Simulation summary

Calculations on ThCr2Si2-type BaRh2As2 in I4/mmm (+2% uniaxial strain along [100]) with DFT (r2SCAN) yield a density of states within about 0.2 eV of the Fermi level of 0.709 states/eV per atom, an energy relative to the unstrained cell of 3.134 meV/atom and a uniaxial stress, positive in tension of 2.241 GPa.